{"compound": "D019 SnFe3", "space_group": "P63/mmc, hexagonal", "system": "-0.5% uniaxial deformation along [1-100]", "method": "PBEsol+DMFT", "calculated band gap [eV]": 0.00}
{"compound": "Al4ZrSc", "space_group": "F-43m, cubic", "method": "HSE06", "lowest optical phonon at the zone centre (negative if imaginary) [cm⁻¹]": 167.8}